PtCu3 (space group Pm-3m), Cr substituting for Pt, 1 in 8
functional: r2SCAN+rVV10
remark: doubtful: the average over energy may be far from the value at the Fermi level itself, and can even change the other way
DOS within ~0.4 eV of E_F: 0.423 states/eV per atom

orthorhombic S₆Se₂Ta₃W (space group Imm2, #44), neutral selenium-site vacancy, 24-atom cell
functional: HSE06+D3(BJ)
DOS within ~0.4 eV of E_F: 0.260 states/eV per atom

orthorhombic Ga₃Y₄Zn (space group Pmm2, #25), lithium substituting for gallium (site 3 of 3), 1 in 12
functional: hybrid DFT (HSE06)
DOS within ~0.4 eV of E_F: 0.700 states/eV per atom

Fe7NiB4 (space group Amm2)
functional: DFT-PBEsol
DOS within ~0.4 eV of E_F: 0.824 states/eV per atom
DOS spin polarization near E_F: -8.15 %
maximum site-projected spin moment: 1.889 Bohr magnetons

InGaSb2 (space group C222)
functional: DFT-PBEsol
DOS within ~0.4 eV of E_F: 0.421 states/eV per atom

IrSn2 (space group Fm-3m), Li substituting for Sn, 1 in 16
functional: DFT-PBEsol
DOS within ~0.4 eV of E_F: 0.497 states/eV per atom

NbPd2Al (space group P4/mmm), neutral Nb-on-Pd antisite, 32-atom cell
functional: DFT (r2SCAN)
DOS within ~0.4 eV of E_F: 0.588 states/eV per atom

tetragonal NiY₂Zn₇ (space group P4̄m2, #115), neutral nickel on the zinc site (site 5 of 5), 30-atom cell
functional: DFT-PBEsol
DOS within ~0.4 eV of E_F: 0.582 states/eV per atom

tetragonal H₄Na₂Ni (space group I4/mmm, #139), zinc substituting for nickel, 1 in 9
functional: r2SCAN+rVV10
DOS within ~0.4 eV of E_F: 0.145 states/eV per atom

hexagonal Se₄Ti₃ (space group P6₃/m, #176), aluminum substituting for titanium, 1 in 12
functional: vdW-DF2
DOS within ~0.4 eV of E_F: 0.709 states/eV per atom

orthorhombic Al₅CuPtSr (space group Imm2, #44)
functional: HISS
DOS within ~0.4 eV of E_F: 0.227 states/eV per atom

tetragonal Ag₃Cu₄ (space group I4/mmm, #139), platinum substituting for silver (12-fold site), 1 in 15
functional: mBEEF
DOS within ~0.4 eV of E_F: 0.277 states/eV per atom